Simulation summary

| formula | symmetry | case | method | remark | work function [eV] |
|---|---|---|---|---|---|
| orthorhombic AlGaBAs3 (010) | Imm2 | 11.3 Å slab | GGA-PBEsol | doubtful | 4.7 |
| rhombohedral YCaTeSe (11-20) | R3m | 6.3 Å slab | DFT-LDA | - | 3.1 |
| MgNi2Si2 | I4/mmm | (100) surface, 11.4 Å film | HSE | - | 4.6 |
| tetragonal PtIr8 (101) | I4/mmm | 13.9 Å slab | r²SCAN+SOC | - | 5.3 |
| In2Sc3Mg | - | (10-10)-cut slab, ~9 Å thick ({211} of the parent cubic lattice), outermost In replaced by Al | HSE | - | 3.7 |
| rhombohedral BiSnIn2Au2 (11-20) | R3m | 6.9 Å slab | HSEsol | - | 4.3 |
| tetragonal GaIr2YSi (100) | P4/nmm | 6.1 Å slab | GGA-PBEsol | - | 4.4 |
| rhombohedral Sn4SbP2 (10-11) | R-3m | 10.5 Å slab | r²SCAN | - | 4.6 |
| trigonal Rh2Ir7 (11-20) | P-31m | 4.7 Å slab | GGA-PBEsol | - | 5.4 |
| WAg2Se4 | - | Ta at the W position (TaW) in a sheet, 1 of 4 replaced | rev-vdW-DF2 | - | 5.6 |
| trigonal Sc3Sb2S (11-20) | P-3m1 | 7.8 Å slab | HISS | doubtful | 3.9 |
| tetragonal NbRuO4 (110) | I4_1md | 7.2 Å slab | r²SCAN | - | 6.2 |
| tetragonal Au4Nb (110) | I4/m | 13.5 Å slab | r²SCAN+D3(BJ)+SOC | - | 5.2 |
| Sn2GeS2Se4 | - | Bi at the Sn position (BiSn) in a sheet, x_Bi = 25% | MS2 | doubtful | 6.0 |
| PdGeSe4 | - | neutral Pd vacancy (VPd) in a sheet, 36-atom supercell | r²SCAN+rVV10 | - | 6.0 |
| Hf4CuZn3 | P4/mmm | (110) surface, 6.8 Å film | BEEF-vdW | - | 4.4 |
| rhombohedral HfSc4N4 (10-11) | R-3m | 8.2 Å slab | GGA-PBEsol | - | 3.5 |
| orthorhombic NiIrY2 (110) | Amm2 | 8.4 Å slab | r²SCAN+rVV10 | - | 3.6 |
| Ta2CN | P-6m2 | (11-20) surface, 5.9 Å film | optB88-vdW | - | 4.7 |
| hexagonal ordered Hf0.5Zr0.5N (11-20) | P6_3/mmc | 6.3 Å slab | r²SCAN | - | 3.4 |
| hexagonal Ir3Mn (11-20) | P-6m2 | 4.0 Å slab | r²SCAN | doubtful | 4.9 |
| tetragonal Ti4NO (110) | I4_1md | 12.3 Å slab | HSE | doubtful: the cells may differ in a second way, such as a distortion that only some of them made, so their differences needn't come from the stated change | 3.4 |
| monoclinic YP5 (001) | P2_1/m | 5.2 Å slab | DFT-LDA | - | 4.8 |
| PtHf2Se3Te3 | - | Br at the Se position (BrSe) (site 2 of 3) in a sheet, 1 of 9 replaced | HSE | doubtful | 5.1 |
| TaVW4 | P4/mmm | (110) surface, 8.9 Å film | GGA-PBEsol | - | 4.8 |
| tetragonal Pt7ZrSi2 (100) | I4/mmm | 6.0 Å slab | HSE | - | 5.0 |
| Zr2TiS3Se3 | - | Ta substituting for Zr (next to 3 S and 3 Se) in a sheet, 1 in 6 | r²SCAN+rVV10 | - | 5.4 |
| Sc3TaNb2C6 | C2/m | (010) surface, 14.3 Å film | r²SCAN | - | 3.7 |
| tetragonal Zr2Ge (100) | P4/nmm | 9.8 Å slab | DFT-LDA | - | 3.8 |
| Ta3Hf2 | - | (001)-cut slab, ~9 Å thick ({433} of the parent cubic lattice), outermost Hf replaced by Zr | r²SCAN | - | 3.3 |
| Cu2Pt | - | (001)-cut slab, thickness ~11 Å, Fe replacing the outermost Cu atoms | MS1 | - | 4.9 |
| orthorhombic ScAsTe (010) | Pnma | 9.7 Å slab | MS1 | - | 4.5 |